Computed values

With r2SCAN+rVV10, we obtain for Cs$_2$KGaSb$_2$ (Ibam) a mean Bader effective charge Q$_B$ of Cs of 0.69 e, a mean Bader effective charge Q$_B$ of K of 0.71 e, a mean Bader effective charge Q$_B$ of Ga of 0.28 e and a mean Bader effective charge Q$_B$ of Sb of -1.19 e.
With HSE06, we obtain for Cs$_3$CrO$_4$ (C2) a calculated smallest direct band-gap energy E$_g$,dir of 2.44 eV.
With r2SCAN, we obtain for La$_2$NiPdGe$_2$ (P$\bar{6}$m2) an unscreened Drude plasma energy of 4.05 eV, a smallest principal value of unscreened ħω_p of 1.96 eV, a lowest plasmon energy ħω_pl of 12.86 eV, a −ε$_1$/ε$_2$ at 633 nm of 0.28, an α$_s$ (opaque sample) of 43 % and a T$_{lum}$ (film thickness 10 nm) of 44 %.
Calculations on CsK2AcI6 (R3) with r2SCAN+rVV10 yield an EFG tensor eigenvalue V$_{zz}$ for Cs of 3.72 ×10²¹ V/m², an EFG asymmetry (Cs) of 0.00, a size of the Cs NMR quadrupolar coupling C$_Q$ of 0.309 MHz, a highest Cs NQR frequency of 0.066 MHz, an EFG tensor eigenvalue V$_{zz}$ for Ac of -3.64 ×10²¹ V/m² and an EFG asymmetry (Ac) of 0.00.